Within PBE, Ti₄C₃N [R3̄m] is found to have an a-axis lattice constant of 3.052 Å and a c-axis lattice parameter of 29.86 Å.
Within r²SCAN, a Cs_{Ac} center in face-centered cubic Ac (x_Cs = 12.5%) is found to have an a-axis lattice constant of 5.760 Å, a mean dopant–neighbour distance over the 12 closest atoms of 4.073 Å and a ΔV_atom/V_atom of 3.515 %.
V₂TaB₆ [R3̄m] was studied in PBE, where its DOS within ~0.4 eV of EF equals 0.438 states/eV per atom, its GH equals 222.3 GPa, its VRH Young's modulus equals 530.0 GPa, its largest normal-mode wavenumber at the simulation cell's Brillouin-zone center equals 905.4 1/cm, its energy of mixing ΔE_mix (reference states: VB₂ and TaB₂, both in space group P6/mmm) equals 17.13 meV per atom and its Hill-averaged Poisson ratio equals 0.192.
Fe₂MgO₄ [I4₁/amd] was studied in PBEsol, where its largest local magnetic moment (spin contribution) equals 3.718 Bohr magnetons. As measured, Fe2MgO4 (spinel, Fd-3m) has an ordered moment of 2.48 μB (for Fe, Fe3+ on octahedral B site, 14 mol% Mg on A sites, neutron diffraction).